DFT results

Compound; Case; Method; Remark; Thermochemical threshold at 0 K [eV]
gas-phase dissociative ionization e⁻ + MeOCH2CH2OMe → CH3OCH2CH2O⁺ (as loosely held pieces) + CH3 + 2 e⁻; parent molecule: 1,2-dimethoxyethane; PBE0-D3(BJ)//ωB97X-D3(BJ); -; 9.43
gas-phase dissociative ionization e⁻ + MoO2Cl2(NMe3) → MoO2Cl2⁺ + NMe3 + 2 e⁻; -; B2GP-PLYP-D3(BJ)//ωB97X-D3(BJ); not checked against measurements; 12.96
gas-phase dissociative ionization e⁻ + HNsBu2 → CH3CH2CH(CH3)NH⁺ (rearranged) + CH3CHCH2CH3 + 2 e⁻; parent molecule: di-sec-butylamine; B2GP-PLYP-D3(BJ)//ωB97X-D3(BJ); this method's mean absolute error is over its lab check's limit; 8.05
ionizing collision of an electron with a free WOBr molecule producing WBr + O⁺ + 2e; -; ωB97M-V//ωB97X-D3(BJ); not checked against measurements; 21.22
gas-phase dissociative ionization e⁻ + GeMe3(NEtMe) → GeMe2(NEtMe) + CH3⁺ + 2 e⁻; -; PBE0-D3(BJ)//ωB97X-D3(BJ); not checked against measurements; 13.15
gas-phase dissociative electron attachment e⁻ + SiMe3(O2CH) → SiMe2(O2CH)⁻ (rearranged) + CH3; -; B2GP-PLYP-D3(BJ)//ωB97X-D3(BJ); not checked against measurements; 2.48
F-atom loss on electron ionization of gaseous SbFCl (products: SbCl⁺ + F + 2 e⁻); -; r²SCAN-D4//ωB97X-D3(BJ); not checked against measurements; 12.86
dissociative electron attachment to gas-phase CBrI₃ yielding CI₃⁻ + Br; -; CCSD(T)//ωB97X-D3(BJ); not checked against measurements; -0.32